DFT results

Task: estimate the PBEsol (partly with r2SCAN force constants) + T-matrix and Boltzmann transport result for a La atom occupying a Si lattice site in 4H-SiC (1×10²⁰ cm⁻³ defects of charge -1 on quasi-cubic Si sites of the 4H lattice, ignoring scattering by free carriers) (remark: the same calculation in r2SCAN missed its lab check on dopants that give free carriers; the defect's scattering is probably a little low; from a small supercell, whose images affect the defect strongly).
Answer: average rate of phonon scattering by defects at 2 THz 13 ns⁻¹, average rate of phonon scattering by defects at 3 THz 690 ns⁻¹, average rate of phonon scattering by defects at 4 THz 76 ns⁻¹, average rate of phonon scattering by defects at 6 THz 64 ns⁻¹, average rate of phonon scattering by defects at 8 THz 110 ns⁻¹ and average rate of phonon scattering by defects at 12 THz 100 ns⁻¹